- corundum (Al2O3), La atom occupying an Al lattice site, net spin 2 μB at charge +2 and 1 μB at charge +1: DD-r2SCAN (remark: such values missed their lab check) Franck–Condon energy EFC in final charge state +2, from the ground-state geometry of initial charge state +1 1.36 eV, Huang-Rhys parameter for charge state +2, from the relaxed geometry of charge state +1 24, effective phonon energy at charge +2, +2/+1 configuration coordinate 46 meV, Franck–Condon energy EFC in final charge state +1, from the ground-state geometry of initial charge state +2 1.95 eV, Huang-Rhys parameter for charge state +1, from the relaxed geometry of charge state +2 32, effective phonon energy at charge +1, +2/+1 configuration coordinate 54 meV